DFT results

Compound & System & Method & Remark & Result \\
\hline
SiH2(NHtBu)2 adsorbed on bare Ir(111) & coverage 0.63 per nm², intact & vdW-DF2 & the same calculation in r2SCAN+rVV10 missed its lab check; at best metastable, as a reacted form is lower in r2SCAN+rVV10 & adsorption energy, defined as E(adsorbate/surface) − E(surface) − E(free adsorbate) -1.11 eV \\
Cr(acac)3 adsorbed on α-cristobalite SiO2(101) with 4.9 single silanols per nm² & coverage 0.61 per nm², intact & RPBE-D3//r2SCAN+rVV10 & the same calculation in r2SCAN+rVV10 missed its lab check & adsorption energy, defined as E(adsorbate/surface) − E(surface) − E(free adsorbate) -1.24 eV \\
OH adsorbed on F-terminated Si(100)-(2×1) with one F per dimer atom & coverage 0.85 per nm², intact & rev-vdW-DF2//r2SCAN+rVV10 & not checked against measurements; at best metastable, as a reacted form is lower in r2SCAN+rVV10; a bond of the surface opens & adsorption energy, defined as E(adsorbate/surface) − E(surface) − E(free adsorbate) -3.09 eV \\
NiI$_{2}$ adsorbed on the Si-terminated NiSi$_{2}$(111) surface & - & r2SCAN+rVV10//rev-vdW-DF2 & the same calculation in rev-vdW-DF2 missed its lab check & energy of adsorption (negative = exothermic) -3.30 eV; formation energy with Ni(s), HI(g) and H$_{2}$(g) as reference states -2.72 eV \\
adsorbed NH$_{3}$ on the hydroxylated (-111) surface of monoclinic ZrO$_{2}$, with 4.5 bridging OH groups per nm² & coverage 0.75 per nm², intact & RPA@PBEsol//r2SCAN+rVV10 & not checked against measurements; a bond of the surface opens & adsorption energy, defined as E(adsorbate/surface) − E(surface) − E(free adsorbate) -1.17 eV \\
Al(N(CH3)2)Cl2 adsorbed on Al-terminated Al3Ta(110) & - & r2SCAN+rVV10//rev-vdW-DF2 & the same calculation in rev-vdW-DF2 missed its lab check & energy of adsorption (negative = exothermic) -2.91 eV; formation energy relative to Al(s), CH$_{4}$(g), NH$_{3}$(g), HCl(g) and H$_{2}$(g) -3.28 eV \\
BBr$_{3}$ adsorbed on the hydroxylated (0001) surface of α-Al$_{2}$O$_{3}$, with 15.3 bridging OH groups per nm² & coverage 0.73 per nm², intact & HSE06-D3//r2SCAN+rVV10 & not checked against measurements; a bond of the surface opens & adsorption energy, defined as E(adsorbate/surface) − E(surface) − E(free adsorbate) -1.85 eV \\
atomic bromine adsorbed on tungsten (110) & - & optB88-vdW//rev-vdW-DF2 & the same calculation in rev-vdW-DF2 missed its lab check & energy of adsorption (negative = exothermic) -3.84 eV; E$_{f}$ (vs. HBr(g), H$_{2}$(g)) -2.21 eV \\
AlH$_{3}$(ads) on Ru(0001) & - & RPBE//rev-vdW-DF2 & the same calculation in rev-vdW-DF2 missed its lab check & energy of adsorption (negative = exothermic) -3.09 eV; E$_{f}$ relative to Al(s) and H$_{2}$(g) -1.79 eV \\
CH$_{3}$CHO* on Al/Co-terminated CoAl(110) & - & r2SCAN+rVV10//rev-vdW-DF2 & the same calculation in rev-vdW-DF2 missed its lab check; the slab's lower magnetic state isn't used & energy of adsorption (negative = exothermic) -1.87 eV; formation energy (gas-phase references: CH$_{4}$, H$_{2}$O, H$_{2}$) 1.00 eV \\
acetic acid adsorbed on bare In0.5Ga0.5As(110) & coverage 0.69 per nm², intact & ωB97M-V//r2SCAN+rVV10 & the same calculation in r2SCAN+rVV10 missed its lab check; the alloy is an ordered stand-in & adsorption energy, defined as E(adsorbate/surface) − E(surface) − E(free adsorbate) -1.06 eV \\
Al(C$_{2}$H$_{5}$)Cl$_{2}$ adsorbed on the Al-terminated Al$_{3}$Ti(110) surface & - & optB88-vdW//rev-vdW-DF2 & the same calculation in rev-vdW-DF2 missed its lab check & energy of adsorption (negative = exothermic) -1.83 eV; formation energy referenced to solid Al and gas-phase CH$_{4}$, HCl and H$_{2}$ -2.84 eV \\
tBuNH2 adsorbed on TiN(111), with a full layer of NH in the places of the next N & coverage 1.08 per nm², intact & r2SCAN+rVV10 & not checked against measurements; an idealized termination & adsorption energy, defined as E(adsorbate/surface) − E(surface) − E(free adsorbate) -0.48 eV \\
H$_{2}$S adsorbate on a substrate-free WS$_{2}$ monolayer & coverage 0.72 per nm², intact & RPA+rSE@PBEsol//r2SCAN+rVV10 & not checked against measurements & adsorption energy, defined as E(adsorbate/surface) − E(surface) − E(free adsorbate) -0.16 eV \\
atomic Cl adsorbed on bare monoclinic HfO$_{2}$(-111) & coverage 0.76 per nm² & rev-vdW-DF2//r2SCAN+rVV10 & not checked against measurements & adsorption energy, defined as E(adsorbate/surface) − E(surface) − E(free adsorbate) -1.50 eV; adsorption energy relative to ½ Cl$_{2}$ -0.08 eV \\
RuCp2 adsorbed on hydroxylated bixbyite In2O3(111), with 3.4 bridging OH per nm² & coverage 0.56 per nm², intact & rev-vdW-DF2//r2SCAN+rVV10 & not checked against measurements & adsorption energy, defined as E(adsorbate/surface) − E(surface) − E(free adsorbate) -0.73 eV \\
AlMe2Cl adsorbed on GaN(10-10), with one F on each top Ga and one H on each top N & coverage 1.01 per nm², intact & HSE06-D3//r2SCAN+rVV10 & not checked against measurements; counts from the monomer, though the vapour can be largely dimers; at best metastable, as a reacted form is lower in r2SCAN+rVV10 & adsorption energy, defined as E(adsorbate/surface) − E(surface) − E(free adsorbate) -1.43 eV \\
SiH$_{3}$(NiPr$_{2}$) on hydroxylated hexagonal La$_{2}$O$_{3}$(0001) at 10.0 OH nm⁻² & coverage 0.83 per nm², intact & RPBE-D3//r2SCAN+rVV10 & not checked against measurements; one of several forms of this termination; the surface is metastable, as it has a lower form & adsorption energy, defined as E(adsorbate/surface) − E(surface) − E(free adsorbate) -0.76 eV \\
BCl$_{3}$ adsorbate on a substrate-free MoS$_{2}$ monolayer & coverage 0.72 per nm², intact & RPBE-D3//r2SCAN+rVV10 & not checked against measurements & adsorption energy, defined as E(adsorbate/surface) − E(surface) − E(free adsorbate) -0.38 eV \\
Cl adsorbed on the Al/Ni-terminated (110) surface of NiAl with 8.5 preadsorbed O atoms per nm² & 0.94 nm² cell & optB88-vdW//rev-vdW-DF2 & the same calculation in rev-vdW-DF2 missed its lab check on clean surfaces; the surface itself rearranges; the layer rearranges into a higher form than its reference, and a lower one may exist & energy of adsorption (negative = exothermic) -3.16 eV; ΔE$_{ads}$ relative to the clean surface (positive = weaker adsorption) 0.12 eV \\
CO$_{2}$ on O/Mo(110) at an O precoverage of 10.7 atoms/nm² & 1.12 nm² cell & optB88-vdW//rev-vdW-DF2 & the same calculation in rev-vdW-DF2 missed its lab check on clean surfaces; the layer has a lower arrangement that the search missed & energy of adsorption (negative = exothermic) -0.32 eV; ΔE$_{ads}$ relative to the clean surface (positive = weaker adsorption) 1.22 eV \\
AlCl3 adsorbed on amorphous Si3N4 with 4.3 F and 4.3 NH per nm² & coverage 0.86 per nm², intact & RPA+rSE@PBEsol//r2SCAN+rVV10 & not checked against measurements; one small patch, and a learned potential made the glass; counts from the monomer, though the vapour can be largely dimers; the surface is metastable, as it has a lower form & adsorption energy, defined as E(adsorbate/surface) − E(surface) − E(free adsorbate) -1.67 eV \\
atomic H adsorbed on fluorinated wurtzite ZnO(0001), with 5.6 bridging F per nm² & coverage 0.92 per nm² & RPBE-D3//r2SCAN+rVV10 & not checked against measurements; a self-trapped state could be lower; the gap nearly closes, so it's sensitive to the cell and method; the slab has an unscreened polarization field; a bond of the surface opens & adsorption energy, defined as E(adsorbate/surface) − E(surface) − E(free adsorbate) -2.30 eV; adsorption energy relative to ½ H$_{2}$ -0.01 eV \\
TiCl3 adsorbed on Al-terminated γ-TiAl(110) & - & r2SCAN+rVV10//rev-vdW-DF2 & the same calculation in rev-vdW-DF2 missed its lab check; the energy of spin polarization is rev-vdW-DF2's; the slab's lower magnetic state isn't used & energy of adsorption (negative = exothermic) -2.72 eV; formation energy with Ti(s), HCl(g) and H$_{2}$(g) as reference states -5.76 eV \\
Si$_{0.5}$Ge$_{0.5}$(100)-(2×1) with Cl-capped dimers (one Cl per dimer atom) and adsorbed TaCl$_{5}$ & coverage 0.82 per nm², intact & rev-vdW-DF2//r2SCAN+rVV10 & not checked against measurements; one random arrangement of the alloy & adsorption energy, defined as E(adsorbate/surface) − E(surface) − E(free adsorbate) -0.38 eV \\
AlMe3 adsorbed on bare anatase TiO2(101) & coverage 0.86 per nm², intact & RPA+rSE@PBEsol//r2SCAN+rVV10 & not checked against measurements; counts from the monomer, though the vapour can be largely dimers & adsorption energy, defined as E(adsorbate/surface) − E(surface) − E(free adsorbate) -1.79 eV \\
adsorbed RhCl(PF3)2 on Rh(111) with preadsorbed Cl at 2.5 atoms/nm² & 1.57 nm² cell & rev-vdW-DF2 & this method missed its lab check on clean surfaces; it may split as it lands & energy of adsorption (negative = exothermic) -3.31 eV; ΔE$_{ads}$ relative to the clean surface (positive = weaker adsorption) 0.01 eV \\
AlMe2Cl adsorbed on bare tetragonal SrTiO3(001), SrO-ended & coverage 0.83 per nm², intact & RPBE-D3//r2SCAN+rVV10 & not checked against measurements; the real surface's reconstruction is left out; counts from the monomer, though the vapour can be largely dimers & adsorption energy, defined as E(adsorbate/surface) − E(surface) − E(free adsorbate) -3.33 eV \\
CO on bare C54-phase TiSi$_{2}$(001) & coverage 0.64 per nm², intact & r2SCAN+rVV10 & not checked against measurements; the thin slab distorts; the surface is metastable, as it has a lower form & adsorption energy, defined as E(adsorbate/surface) − E(surface) − E(free adsorbate) -2.01 eV \\
SiCl$_{3}$CH$_{3}$(ads) on Cu(111) & - & RPBE//rev-vdW-DF2 & the same calculation in rev-vdW-DF2 missed its lab check & energy of adsorption (negative = exothermic) 0.32 eV; formation energy relative to CH$_{4}$(g), SiH$_{4}$(g), HCl(g) and H$_{2}$(g) -1.65 eV \\
HfCl$_{4}$ adsorbed on Cl-terminated Ge(100)-(2×1) with one Cl per dimer atom & coverage 0.78 per nm², intact & RPA@PBEsol//r2SCAN+rVV10 & not checked against measurements & adsorption energy, defined as E(adsorbate/surface) − E(surface) − E(free adsorbate) -0.32 eV \\
HCOOH on Ta-ended bare θ-TaN(0001) & coverage 1.12 per nm², intact & rev-vdW-DF2 & the same calculation in r2SCAN+rVV10 missed its lab check; the surface is metastable, as it has a lower form; at best metastable, as a reacted form is lower in r2SCAN+rVV10 & adsorption energy, defined as E(adsorbate/surface) − E(surface) − E(free adsorbate) -2.36 eV \\